the third transition state in the aqueous cleavage of the Si-N bond of Si(NH2)3-NHSi(NH2)3 (a cluster model of silicon nitride) by HF with H3O⁺, 3 further explicit waters, etchant at 1 mol/L, its parts already together, associative path; at this point: Si-O forms; B3LYP-D4/C-PCM; distance between the central Si and the leaving N 1.754 Å; imaginary frequency magnitude 64 cm-1; d(Si–O) of the forming bond 2.481 Å; ∠(incoming group···central atom–leaving group) 81 deg
amorphous indium-zinc oxide (1:3 In:Zn), Zn atom (neighbours O at 1.96, 2.01 and 2.03 Å; H at 1.67 Å; nearest metal Zn at 2.83 Å; 1.67 Å from the defect) at an O vacancy holding one H (charge +1; as H on metal; the missing O was bonded to 1 In and 3 Zn; nearest metals Zn at 1.9 Å, Zn at 1.9 Å, Zn at 2.5 Å, In at 2.7 Å and In at 3.3 Å); LAK ΔSCF on r2SCAN geometries (remark: not checked against measurements; a learned potential made the glass; the structure isn't a minimum in HSE06; without the cell's charged background, about 0.2 eV higher per unit of positive charge); core-electron binding energy shift ΔCEBE of Zn 2p from the Zn mean in the defect-free film 0.41 eV
an isolated pair of neutral Ca and Cd atoms, lowest electronic state found; scalar-relativistic r2SCAN; HOMO energy at 0.6 Å -3.21 eV; HOMO energy at 0.7 Å -3.61 eV; HOMO energy at 0.8 Å -3.68 eV; HOMO energy at 0.9 Å -3.79 eV; HOMO energy at 1 Å -3.83 eV; HOMO energy at 1.1 Å -3.77 eV
low-density amorphous InGaZnO$_4$ (5.53 g/cm³), O atom (bonded to 1 Ga and 2 Zn; 1.55 Å from the defect) at interstitial H (charge +1; as a hydroxyl; nearest metals Zn at 2.3 Å, Ga at 2.5 Å, In at 2.6 Å, Zn at 2.8 Å and In at 2.9 Å); LAK on r2SCAN geometries (remark: such values missed their lab check; a learned potential made the glass); NQCC C_Q for ¹⁷O 2.95 MHz